Computed values

Q: What does transition-state theory on RPBE with PBEsol's prefactor give for Ta/Pt(111) (single adatom, B step, triangular microfacet) (remark: the same calculation in r2SCAN+rVV10 missed its lab check on barriers; the adatom is metastable, as it's lower once it enters or rearranges the surface)?
A: The rate per path of hopping on the terrace (25 °C) is 3.7e+09 s⁻¹, the rate per path of hopping on the terrace (100 °C) is 1.5e+10 s⁻¹ and the rate per path of hopping on the terrace (250 °C) is 6.8e+10 s⁻¹.

Task: estimate the rev-vdW-DF2 result for the reaction Ti(CH3)Cl3* → TiCl3* + CH3* on Al-terminated γ-TiAl(110) precovered with 17.5 Al per nm² (1.37 nm² cell) (remark: this method missed its lab check on clean surfaces' barriers; the path may rise further; only an estimate, as no saddle converged).
Answer: activation barrier from the adsorbed reactant 0.08 eV and energy of the transition state relative to the gas-phase reactant -0.38 eV

Q: What does HSE06-D3(BJ)//r2SCAN+rVV10 give for the reaction Hf(DME)* + 4 F* → Hf vacancy + HfF4(DME)(g) (DME = 1,2-dimethoxyethane) at a top Hf atom (originally bonded to 6 F) on HfF4(100) (1.52 nm² cell) (remark: not checked against measurements)?
A: The desorption energy of the etch product is 3.61 eV.

Task: estimate the HSE06 on r2SCAN geometries result for a Zn atom (bonded to 4 O; 3.76 Å from the defect) at an O vacancy with one H 4.6 Å away (charge -1; as H on metal; the missing O was bonded to 3 In and 1 Zn; the metals nearest to the vacant site are In at 1.7 Å, In at 2.3 Å, In at 2.5 Å, In at 2.5 Å and Zn at 3.5 Å) in amorphous In-Zn oxide (In:Zn = 1:1) (remark: such values missed their lab check; a learned potential made the glass; it may ionize in a larger cell; metals trap two of the electrons, and in HSE06 such forms are almost never as stable as charge +1).
Answer: quadrupole coupling C_Q of ⁶⁷Zn 26.0 MHz

Q: What does HSE give for an interstitial Mo atom in Zn$_{3}$MgSe$_{4}$ in P$\bar{4}$3m, no. 215 (an ordered alloy) (remark: a lower state may be missing; this method missed its lab check on levels)?
A: The emission width at 300 K (hole capture at charge +1) is 0.31 eV.

Task: estimate the r2SCAN+rVV10 result for initially clean anatase TiO$_{2}$(001) after adsorption of 3.1 HF/nm² (1.28 nm² cell) (remark: a rebuilt layer, which a real surface needn't reach; the starting surface has a lower form).
Answer: mean Bader charge before the modification (surface O bonded to 1 H of the added atoms) -1.10 e, mean Bader charge after the modification (surface O bonded to 1 H of the added atoms) -1.15 e, mean length of the intact back bonds to Ti before the modification (surface O bonded to 1 H of the added atoms) 1.742 Å and mean length of the intact back bonds to Ti after the modification (surface O bonded to 1 H of the added atoms) 1.769 Å

Q: What does HSE give for a Li-on-Ga substitution paired with an interstitial H atom in beta-gallium oxide (charge +1, spin 1, on the Ga site with 4 O at a mean 1.84 Å, about Cs symmetry, nucleus: O with 1 Li at 1.88 Å and 2 Ga at 1.89 to 2.00 Å, with the most spin, mean of 2 alike)?
A: The isotropic ¹⁷O hyperfine coupling a is -31.2 MHz, the axial ¹⁷O hyperfine coupling b (A∥ = a + 2b) is -61.4 MHz, the quadrupole coupling eQVzz/h of ¹⁷O is -12.0 MHz, the field-gradient asymmetry η is 0.55, the net spin on the atom (in its Voronoi cell) is 0.799 electrons and the net s spin on the atom (in its PAW sphere) is 0.013 electrons.

Task: estimate the transition-state theory on PBEsol result for a single Au adatom at a B step (with a triangular microfacet) of Ti(0001) (remark: the same calculation in r2SCAN+rVV10 missed its lab check on barriers).
Answer: rate per path of hopping along the step's foot (25 °C) 7e+08 s⁻¹, rate per path of hopping along the step's foot (100 °C) 3e+09 s⁻¹, rate per path of hopping along the step's foot (250 °C) 1.6e+10 s⁻¹ and rate per path of hopping along the step's foot (400 °C) 4e+10 s⁻¹

Task: estimate the HSE result for a Sc-on-Hf substitution paired with an O vacancy in HZO in Pc, no. 7 (on the O site with 2 Hf + 1 Zr neighbours at a mean 2.11 Å, net spin 1 μB at charge +2 and 0 μB at charge +1).
Answer: mass-weighted displacement ΔQ between the charge states (+2/+1) 2.76 amu^½ Å and largest displacement of an atom between the charge states (+2/+1) 0.18 Å

Task: estimate the transition-state theory on PBEsol with r2SCAN+rVV10's prefactor result for a single tin adatom at a close-packed step of Ir(100) (remark: the same calculation in r2SCAN+rVV10 missed its lab check on barriers).
Answer: rate per path of hopping along the step's foot (25 °C) 1700 s⁻¹, rate per path of hopping along the step's foot (100 °C) 120000 s⁻¹, rate per path of hopping along the step's foot (250 °C) 1.7e+07 s⁻¹ and rate per path of hopping along the step's foot (400 °C) 2.5e+08 s⁻¹

Task: estimate the binary-encounter-Bethe (BEB) theory on G0W0 levels//ωB97X-D3(BJ) result for gaseous Ge(CH2SiMe3)Cl3 (name: trichloro(trimethylsilylmethyl)germane) (remark: not checked against measurements).
Answer: electron-impact ionization rate coefficient (Maxwellian electrons, kT = 2 eV) 4.9e-16 m³/s, electron-impact ionization rate coefficient (Maxwellian electrons, kT = 3 eV) 4.9e-15 m³/s, electron-impact ionization rate coefficient (Maxwellian electrons, kT = 5 eV) 3.6e-14 m³/s and electron-impact ionization rate coefficient (Maxwellian electrons, kT = 10 eV) 2e-13 m³/s

Task: estimate the harmonic transition-state theory on RPBE//rev-vdW-DF2 result for the reaction Mo((CH3)3CN)2(N(CH3)2)2* → Mo((CH3)3CN)2(CH3NCH2)(N(CH3)2)* + H* on Mo(110) precovered with 14.3 Si per nm² (1.75 nm² cell) (remark: the surface itself rearranges; an adsorbed state may be short-lived).
Answer: log10 of the backward rate constant in s⁻¹ (300 °C, per site at unit coverages) 2.0

Task: estimate the HSE06 on r2SCAN geometries result for a Zn atom (bonded to 4 O at 1.92 to 2.04 Å) in amorphous In-Ga-Zn oxide (In:Ga:Zn = 2:1:2) (defect-free, quenched sample 5) (remark: such values missed their lab check; a learned potential made the glass).
Answer: quadrupole coupling C_Q of ⁶⁷Zn 21.0 MHz

Task: estimate the r²SCAN result for an O atom (bonded to 2 In and 2 Zn; 3.69 Å from the defect) at interstitial H (charge +1; as a hydroxyl; nearest metals Zn at 2.4 Å, Zn at 2.5 Å, In at 2.6 Å, In at 2.7 Å and In at 2.7 Å) in amorphous In-Zn oxide (In:Zn = 1:3) (remark: such values missed their lab check; a learned potential made the glass).
Answer: quadrupole coupling C_Q of ¹⁷O 2.89 MHz and field-gradient asymmetry η 0.80

Task: estimate the GGA-PBEsol result for the band of the wag of NH2 bonded to Hf and Si (mixed with the twist of NH2 bonded to Hf and Si; the higher in wavenumber of 2 such; one mode per cell) at the reacting site before the step N-HfCl2(NH2)* + NH3 → N-HfCl(NH2)2* + HCl (earlier: HfCl4 binds at N-H and loses Cl as HCl, then NH3 replaces the grafted group's Cl with NH2, releasing HCl) on β-Si3N4(0001) with 6.0 NH2 and 6.0 NH per nm² (1.5 nm² cell) (remark: not checked against measurements).
Answer: infrared intensity (per cell, field normal to the surface) 21 km/mol

Task: estimate the HSE06 on r2SCAN geometries result for a Zn atom (bonded to 4 O; 2.40 Å from the defect) at an O vacancy holding two H (charge +2; as one H on metal and a hydroxyl; the missing O was bonded to 2 Ga and 1 Zn; nearest metals Ga at 1.7 Å, Ga at 1.9 Å, Zn at 2.3 Å, Zn at 2.7 Å and Ga at 3.4 Å) in a-GaZnO (Ga:Zn = 1:1) (remark: such values missed their lab check; a learned potential made the glass).
Answer: quadrupole coupling C_Q of ⁶⁷Zn 18.4 MHz

Task: estimate the PBEsol ΔSCF on r2SCAN+rVV10 geometries result for a C atom (bonded to 2 H, C and Al, and to Hf of the surface) of intact adsorbed AlEt3 on a-HfO$_{2}$ with F coverage of 6.7 nm⁻² (coverage 0.84 per nm²) (remark: not checked against measurements; one small patch, and a learned potential made the glass; the surface is metastable, as it has a lower form).
Answer: core-level C 1s binding-energy shift (relative to C bonded to 2 H, C and Al in gaseous AlEt3) -0.22 eV

Q: What does binary-encounter-Bethe (BEB) theory on G0W0 levels//ωB97X-D3(BJ) give for gaseous CrO3 (name: chromium trioxide) (remark: not checked against measurements)?
A: The peak total electron-impact ionization cross section is 7.83 Å² and the electron energy at the peak of the ionization cross section is 102 eV.

Q: What does RPBE on r2SCAN+rVV10 geometries give for a zero-bias junction of FE Hf$_{0.5}$Zr$_{0.5}$O$_{2}$(001) (Pca2_1) with O-terminated RuO$_{2}$(100) on both sides (10 cation planes thick, ordered alloy, rutile RuO2 strained to fit the film, abrupt single-domain model, polarization counted from cubic fluorite) (remark: the same calculation in HSE06 missed its lab check; sensitive to spin)?
A: The electron barrier (interface that the polarization points away from) is 3.21 eV, the electron barrier (interface that the polarization points toward) is 1.73 eV, the hole barrier (interface that the polarization points away from) is 0.92 eV and the hole barrier (interface that the polarization points toward) is 2.40 eV.

Task: estimate the harmonic transition-state theory on RPBE//rev-vdW-DF2 result for the reaction SiH3Cl* → SiH3* + Cl* on Si-terminated C54-TiSi2(111) precovered with 10.3 CH3 per nm² (1.36 nm² cell) (remark: the layer has a lower arrangement that the search missed; the surface itself rearranges; counts from the reactant's rearranged layer; the top may be too high, as its layer is in a higher form than the reactant's; may include a further rebuilding of the surface; the barrier may be too low, as DFT didn't follow the whole path).
Answer: log10 of the reaction probability per collision from the gas (300 °C, if the layer doesn't block it) -36.1

Task: estimate the harmonic transition-state theory on RPBE//rev-vdW-DF2 result for the reaction Cu(P(CH3)3)(acac)* → Cu(P(CH3)3)* + acac* on Al-terminated θ-CuAl2(001) precovered with 21.9 Cu per nm² (1.83 nm² cell, acac: acetylacetonate) (remark: the surface itself rearranges; a bond is so stretched that an adsorbate may be little more than its pieces; the layer rearranges into a lower form than its reference; an adsorbed state may be short-lived; it may split as it lands; the saddle has no imaginary mode on a rigid slab; counts from the reactant's rearranged layer; the layer is metastable; may be too fast, as any rise to the separated fragments isn't counted).
Answer: log10 of the forward rate constant in s⁻¹ (200 °C) 8.0, log10 of the forward rate constant in s⁻¹ (300 °C) 8.8 and log10 of the forward rate constant in s⁻¹ (400 °C) 9.3

Q: What does HSE06 ΔSCF on r2SCAN+rVV10 geometries give for a Ru atom (in HORu; bonded to O, and to 2 O of the surface) of the adsorbed product of the step O-Ru(EtCp)* + H2O + H2O → O-Ru(OH)* + EtCpH + H2O (earlier: Ru(EtCp)(dmpd) binds at O-H and loses dmpd as Hdmpd; dmpd = 2,4-dimethylpentadienyl) on α-cristobalite SiO2(101) with 4.9 single silanols per nm² (coverage 0.61 per nm²) (remark: its lab check passed, but had no case like this; its calibration, in a metal, may not carry over; the product may have lower forms; less sure, as electrons probably drifted into a level that the hole pulls down; about the mean of a spin-split line; functionals disagree widely; less sure for a transition metal in a compound)?
A: The core-level Ru 3d5/2 binding energy (from the vacuum level of the adsorbate-free surface, calibrated to one measured line) is 289.43 eV.

Task: estimate the r2SCAN on r2SCAN+rVV10 geometries result for a surface Ta atom (bonded to H and 10 Ta, and to C of the adsorbate; 0.1 Å above the adsorbate-free surface's top heavy atom; one of 3 alike) beside the adsorbed product of the step Et* → CH2=CH2* + H* (earlier: Et is adsorbed alone) on clean Ta(110) (coverage 0.81 per nm²) (remark: the product may have lower forms).
Answer: Bader charge of Ta (ground state) 0.29 e and Bader charge of Ta (with the core hole, counting its charge) -0.41 e

Q: What does HISS give for a Zr-on-Ga substitution in zinc-blende gallium phosphide (net spin 0 μB at charge +1 and 1 μB at charge 0) (remark: this method missed its lab check)?
A: The transition level above valence band (+1/0) is 1.43 eV and the transition level below conduction band (+1/0) is 1.11 eV.

Q: What does GGA-PBEsol give for Ca/Hf co-doped SrTiO$_{3}$ perovskite (6 Ca replacing Sr and 6 Hf replacing Ti per 8 f.u.) (one quasi-random cell, stress-free, space group P1, pseudocubic axes a ≤ b ≤ c) (remark: not checked against measurements; the perovskite cell's tilts and polarity may come from its cation order; the cell is polar, so this may be a frozen ferroelectric's response; omits the quantum motion that keeps real SrTiO3 non-polar; includes local shifts around the defects)?
A: The ionic polarization from formal charges is 8.0 μC/cm².

Task: estimate the rev-vdW-DF2 result for a single hafnium adatom on the bare NiSi(010) surface indexed in the Pnma setting with b as the smallest lattice parameter (remark: the same calculation in r2SCAN+rVV10 missed its lab check on barriers; a lower route may have been missed; a lower site may have been missed; the adatom is metastable, as it's lower once it enters or rearranges the surface; it may sink or react before it hops; the thin slab distorts; the surface is metastable, as it has a lower form).
Answer: hopping diffusion barrier in the easiest direction 1.703 eV

Task: estimate the PBEsol on HSE06 geometries result for a Ca-on-Y substitution paired with a F-on-O substitution in cubic yttrium oxide in Ia$\bar{3}$, no. 206 (charge +1, spin 1/2, on the Y site with 6 O at a mean 2.28 Å, about C1 symmetry, nucleus: O with 4 Y at 2.24 to 2.34 Å, 2.84 Å from the atom with the most spin) (remark: the sign means little, as η is near 1).
Answer: quadrupole coupling eQVzz/h of ¹⁷O -1.43 MHz

Task: estimate the LC-ωPBE-D3(BJ)/SMD//B3LYP-D4 result for the aqueous oxidation of the Si-Si bond of Si(OH)3-SiH2OH (a cluster model of silicon) by peracetic acid (3 further explicit waters, etchant at 1 mol/L, multistep oxidation) (remark: this method missed its lab check).
Answer: Gibbs energy of the reactant complex relative to the separated reactants (25 °C) 13.8 kJ/mol, Gibbs energy of the first transition state relative to the separated reactants (Si-O forms, 25 °C) 84.5 kJ/mol, Gibbs energy of the intermediate relative to the separated reactants (with the bond whole, 25 °C) 52.1 kJ/mol, Gibbs energy of the second transition state relative to the separated reactants (Si-O forms, Si-Si breaks and O-O breaks, 25 °C) 84.0 kJ/mol and Gibbs energy of the product complex relative to the separated reactants (25 °C) -565.2 kJ/mol

Q: What does r2SCAN+rVV10 give for the etch step (*Si)3CH + H2O(g) → (*Si)2CH2 + *Si(OH) (H2O breaking the C-Si back bond) on H/4H-SiC(000$\bar{1}$) at a coverage of one H on every surface C site (0.98 nm² cell) (remark: not checked against measurements; on the hexagonally stacked one of this polytype's two terraces)?
A: The adsorption energy before reaction (negative if bound) is -0.16 eV.

Task: estimate the LAK on r2SCAN geometries result for a Ga atom (with a share of the trapped electrons; neighbours O at 1.88, 1.92 and 1.94 Å; nearest metal Ga at 2.56 Å; 1.84 Å from the defect) at an O vacancy holding one H (charge -1; as H on metal; the missing O was bonded to 3 Ga and 1 Zn; nearest metals Ga at 1.5 Å, Ga at 1.8 Å, Zn at 2.2 Å, Ga at 2.4 Å and Zn at 3.4 Å) in amorphous In-Ga-Zn oxide (In:Ga:Zn = 1:4:1) (remark: such values missed their lab check; a learned potential made the glass; it may ionize in a larger cell; metals trap two of the electrons, and in HSE06 such forms are almost never as stable as charge +1).
Answer: quadrupole coupling C_Q of ⁷¹Ga 27.0 MHz and field-gradient asymmetry η 0.61

Q: What does HSE give for P21/c ZrO$_{2}$ with 6.25% of the cations replaced by Y and 3.12% by Mo (stress-free, one quasi-random Zr29Y2MoO64 cell)?
A: The mean static permittivity (at fixed strain) is 20.2, the lowest principal static permittivity (at fixed strain) is 16.5, the middle principal static permittivity (at fixed strain) is 20.9 and the highest principal static permittivity (at fixed strain) is 23.1.

Q: What does r²SCAN give for ruthenium in P6$_{3}$/mmc, no. 194 (in shear on (11-20) along [0001], other stresses relaxed) (remark: past the first instability in r2SCAN)?
A: The shortest Ru-Ru distance (among the unstrained crystal's neighbours, at the highest stress) is 2.52 Å and the longest Ru-Ru distance (among the unstrained crystal's neighbours, at the highest stress) is 2.90 Å.